As measured, Ta2Al (P42/mnm) has a band gap of 0 eV (metallic, no gap). We ran hybrid DFT (HSE06) on Ta2Al (Cmcm) and found that its calculated electronic band gap is 0.0 eV.